First-principles data

Compound; Space group; Method; Shear modulus [GPa]; Young's modulus [GPa]
Cs2GeLi2O4; P-1; DFT-r2SCAN; 20; 52
ZrCu4Al2; I4/mmm; DFT-r2SCAN; 73; 187
YAg; Pm-3m; DFT-r2SCAN; 31; 80
AlNi4Si3; Pm; DFT-r2SCAN; 67; 179